Computed values

| crystal | symmetry | case | theory | remark | result |
|---|---|---|---|---|---|
| clean monoclinic ZrO2(-111) surface | - | N atom (in C2H6N; bonded to 2 C, and to 2 Zr of the surface) of the adsorbed product of the step SiMe3(NMe2) → SiMe3* + NMe2*, coverage 0.75 per nm² | r2SCAN on r2SCAN+rVV10 geometries | the product may have lower forms | atoms-in-molecules (AIM) charge on N in the ground state -1.25 e; QTAIM charge of N in the presence of the core hole, including the hole's charge -1.20 e; Bader electrons gained by the adsorbate upon core-hole creation (overestimates the charge transfer) 0.31 |
| (0001) surface of β-Si3N4 with NH2 and NH coverages of 6.0 and 6.0 nm⁻² | - | surface N atom (bonded to 2 H and Si, and to Zn of the adsorbate; level with the adsorbate-free surface's top heavy atom) beside intact adsorbed ZnMe2, coverage 0.67 per nm² | r2SCAN on r2SCAN+rVV10 geometries | - | atoms-in-molecules (AIM) charge on N in the ground state -1.60 e; QTAIM charge of N in the presence of the core hole, including the hole's charge -1.45 e |
| gallium nitride | - | As replacing N neighboring a N vacancy (AsN–VN), charge +3, atom: N with 4 Ga at 1.88 to 2.05 Å, 3.2 Å from the defect | DFT (r2SCAN) | - | QTAIM atomic charge of N in the ground state -1.60 e; change in N Bader charge relative to the perfect crystal 0.01 e |
| Ir(111) slab with a p(2×2) array of O adatoms in threefold fcc positions (¼ monolayer) | - | N atom (bonded to O of the surface) of reacted NF3 (split into NO (with O from the slab, with no bond to the surface) and 3 × F (on Ir)), coverage 0.98 per nm² | r2SCAN on r2SCAN+rVV10 geometries | other products may be lower | atoms-in-molecules (AIM) charge on N in the ground state 1.06 e; QTAIM charge of N in the presence of the core hole, including the hole's charge 0.14 e; Bader electrons gained by the adsorbate upon core-hole creation (overestimates the charge transfer) 1.85 |
| clean α-Al2O3(0001) slab | - | N atom (bonded to 2 H and C, and to Al of the surface) of intact adsorbed aniline, coverage 0.73 per nm² | r2SCAN on r2SCAN+rVV10 geometries | - | atoms-in-molecules (AIM) charge on N in the ground state -1.35 e; QTAIM charge of N in the presence of the core hole, including the hole's charge -1.30 e; Bader electrons gained by the adsorbate upon core-hole creation (overestimates the charge transfer) 0.13 |
| monoclinic gallium oxide | - | N replacing O neighboring N replacing O (NO–NO), charge 0, on the O site with 3 Ga at 1.84 to 1.94 Å, atom: N with 1 N at 1.54 Å and 3 Ga at 1.94 to 2.03 Å, part of the defect | DFT (r2SCAN) | - | QTAIM atomic charge of N in the ground state -1.07 e |
| chlorine-passivated Si(100)-2×1 surface with a single Cl on every dimer atom | - | N atom (in C4H12N2Sn; bonded to 2 C and Sn; N-C 1.44 to 1.45 Å, N-Sn 2.02 Å) of reacted Sn(NMe2)4 (split into C4H12Cl2N2Sn (with Cl2 from the slab, with no bond to the surface) and 2 × C2H6N (on Si)), coverage 0.85 per nm² | r2SCAN on r2SCAN+rVV10 geometries | other products may be lower | atoms-in-molecules (AIM) charge on N in the ground state -1.25 e; QTAIM charge of N in the presence of the core hole, including the hole's charge -1.19 e; Bader electrons gained by the adsorbate upon core-hole creation (overestimates the charge transfer) 0.29 |
| low-cristobalite SiO2 (101) facet terminated by single silanols at 4.9/nm² | - | N atom (in C7H20HfN3; bonded to 2 C and Hf; one of 2 alike) of the adsorbed product of the step O-Hf(NEtMe)3* + MeNH2 → O-Hf(NHMe)(NEtMe)2* + HNEtMe (earlier: Hf(NEtMe)4 binds at O-H and loses NEtMe as HNEtMe), coverage 0.61 per nm² | r2SCAN on r2SCAN+rVV10 geometries | the product may have lower forms | atoms-in-molecules (AIM) charge on N in the ground state -1.29 e; QTAIM charge of N in the presence of the core hole, including the hole's charge -1.20 e; Bader electrons gained by the adsorbate upon core-hole creation (overestimates the charge transfer) 0.12; range (max − min) of N 1s shifts over like atoms in the initial-state approximation 0.13 eV |
| gaseous trisilylamine (SiH3(NSi2H6)) | - | N atom (bonded to 3 Si), isolated molecule | r2SCAN on r2SCAN+rVV10 geometries | - | atoms-in-molecules (AIM) charge on N in the ground state -2.32 e; QTAIM charge of N in the presence of the core hole, including the hole's charge -1.73 e |
| aminated monoclinic HfO2(001), with 3.8 bridging NH2 and 3.8 bridging OH per nm² | - | surface N atom (bonded to 3 H and Hf; donating 2 H bonds to O; 0.9 Å above the adsorbate-free surface's top heavy atom) beside reacted acetic acid (split into C2H3O2 (on Hf) and H (on N)), coverage 0.95 per nm² | r2SCAN on r2SCAN+rVV10 geometries | the surface is metastable, as it has a lower form; other products may be lower | atoms-in-molecules (AIM) charge on N in the ground state -1.31 e; QTAIM charge of N in the presence of the core hole, including the hole's charge -1.35 e |
| AlN(10-10), with one NH2 on each top Al and one H on each top N | - | surface N atom (bonded to 2 H and Al, and to Mo of the adsorbate; 0.1 Å above the adsorbate-free surface's top heavy atom) beside the adsorbed product of the step N-H* + MoO2Cl2 → N-MoO2Cl* + HCl, coverage 1.08 per nm² | r2SCAN on r2SCAN+rVV10 geometries | the product may have lower forms | atoms-in-molecules (AIM) charge on N in the ground state -1.52 e; QTAIM charge of N in the presence of the core hole, including the hole's charge -1.38 e |
| sinoite (disilicon dinitride oxide) | - | H in an interstitial position (H_{i}), charge -1, atom: N with 3 Si at 1.69 to 1.98 Å, 3.5 Å from the defect | DFT (r2SCAN) | - | QTAIM atomic charge of N in the ground state -2.26 e; change in N Bader charge relative to the perfect crystal 0.05 e |
| palladium silicide | P-62m | N in an interstitial position (N_{i}), most stable site, N next to 2 Si | DFT (r2SCAN) | - | N Bader charge -1.72 e; volume of the N atom's Bader basin 11.1 Å^3 |
| bare W(110) slab | - | N atom (in C8H23N4Zr; bonded to 2 C and Zr, and to 2 W of the surface) of reacted Zr(NMe2)4 (split into C8H23N4Zr (on W) and H (on W)), coverage 0.88 per nm² | r2SCAN on r2SCAN+rVV10 geometries | other products may be lower | atoms-in-molecules (AIM) charge on N in the ground state -1.30 e; QTAIM charge of N in the presence of the core hole, including the hole's charge -1.23 e; Bader electrons gained by the adsorbate upon core-hole creation (overestimates the charge transfer) 0.76 |
| TiN(111) covered by 2/3 ML O + 1/3 ML OH, both on the N sites that continue the bulk lattice | - | N atom (in C7H18NSi, which has no bond to the surface; bonded to H, 2 C and Si; donating an H bond to O) of reacted trimethyl(pyrrolidino)silane (turned into C7H18NSi (with H from the slab, with no bond to the surface)), coverage 1.08 per nm² | r2SCAN on r2SCAN+rVV10 geometries | an idealized termination; other products may be lower; the hole is probably overscreened in this small cell; a charge-transfer final state, so the main line may lie higher | QTAIM charge of N in the presence of the core hole, including the hole's charge -1.30 e; Bader electrons gained by the adsorbate upon core-hole creation (overestimates the charge transfer) 0.51 |
| adsorbate-free (111) surface of CoSi2 with Si/Co/Si as its top three atomic layers | - | N atom (bonded to 2 C and Si, and to Si of the surface; one of 2 alike) of intact adsorbed SiMe2(NMe2)2, coverage 0.91 per nm² | r2SCAN on r2SCAN+rVV10 geometries | - | atoms-in-molecules (AIM) charge on N in the ground state -1.56 e; QTAIM charge of N in the presence of the core hole, including the hole's charge -1.36 e; Bader electrons gained by the adsorbate upon core-hole creation (overestimates the charge transfer) 0.40 |
| hydroxylated anatase TiO2(001) surface (4.7 terminal OH/nm²) | - | N atom (bonded to 2 C and Si, and to Ti of the surface) of intact adsorbed SiMe3(NMe2), coverage 0.78 per nm² | r2SCAN on r2SCAN+rVV10 geometries | the real surface's full reconstruction is left out; at best metastable, as a reacted form is lower | atoms-in-molecules (AIM) charge on N in the ground state -1.47 e; QTAIM charge of N in the presence of the core hole, including the hole's charge -1.31 e; Bader electrons gained by the adsorbate upon core-hole creation (overestimates the charge transfer) 0.19 |
| 0.25 ML O(hcp)/Ru(0001)-(2×2) | - | N atom (bonded to 2 C and Si) of intact adsorbed SiMe3(NMe2), coverage 0.99 per nm² | r2SCAN on r2SCAN+rVV10 geometries | - | atoms-in-molecules (AIM) charge on N in the ground state -1.45 e; QTAIM charge of N in the presence of the core hole, including the hole's charge -1.30 e; Bader electrons gained by the adsorbate upon core-hole creation (overestimates the charge transfer) 0.35 |
| gaseous (dimethylamino)silane (SiH3(NMe2)) | - | N atom (bonded to 2 C and Si), isolated molecule | r2SCAN on r2SCAN+rVV10 geometries | - | atoms-in-molecules (AIM) charge on N in the ground state -1.57 e; QTAIM charge of N in the presence of the core hole, including the hole's charge -1.33 e |
| bare Mo(110) slab | - | N atom (in C2H6N; bonded to 2 C, and to 2 Mo of the surface) of the adsorbed product of the step Ti(NMe2)4 → Ti(NMe2)3* + NMe2*, coverage 0.89 per nm² | r2SCAN on r2SCAN+rVV10 geometries | the product may have lower forms | atoms-in-molecules (AIM) charge on N in the ground state -1.23 e; QTAIM charge of N in the presence of the core hole, including the hole's charge -1.19 e; Bader electrons gained by the adsorbate upon core-hole creation (overestimates the charge transfer) 0.60 |
| RuAl(110) (clean surface) | - | N atom (bonded to 2 C and Sn; one of 2 alike) of intact adsorbed Sn(NMe2)4, coverage 1.00 per nm² | r2SCAN on r2SCAN+rVV10 geometries | partly dissociated, with a bond stretched by over 18%; at best metastable, as a reacted form is lower | atoms-in-molecules (AIM) charge on N in the ground state -1.29 e; QTAIM charge of N in the presence of the core hole, including the hole's charge -1.19 e; Bader electrons gained by the adsorbate upon core-hole creation (overestimates the charge transfer) 0.71 |
| zinc oxide | P6_3mc | N replacing O at the I_1 fault, (0001) plane,, charge -1 | DFT (r2SCAN) | - | net atomic charge of N from Bader analysis, site nearest the fault plane -1.52 e; d_NN(N), site closest to fault plane 1.907 Å; nitrogen Bader net charge away from the fault (bulk-like site) -1.53 e; shortest interatomic distance to N at a site far from the fault 1.907 Å |
| Rh | Fm-3m | interstitial N at the coherent twin boundary on (111) | DFT (r2SCAN) | - | Bader charge on N at the most stable fault site -0.92 e; d_NN(N), lowest-energy fault site 1.996 Å; nitrogen Bader net charge away from the fault (bulk-like site) -0.91 e; shortest interatomic distance to N at a site far from the fault 2.001 Å; relaxation volume far from the fault 8.6 Å^3 |
| bare NiSi(010), in the setting Pnma, whose b is the shortest axis | - | N atom (bonded to 3 Si, and to Si of the surface) of intact adsorbed trisilylamine, coverage 0.89 per nm² | r2SCAN on r2SCAN+rVV10 geometries | the thin slab distorts; the surface is metastable, as it has a lower form; partly dissociated, with a bond stretched by over 18%; at best metastable, as a reacted form is lower | atoms-in-molecules (AIM) charge on N in the ground state -2.35 e; QTAIM charge of N in the presence of the core hole, including the hole's charge -1.81 e; Bader electrons gained by the adsorbate upon core-hole creation (overestimates the charge transfer) 0.68 |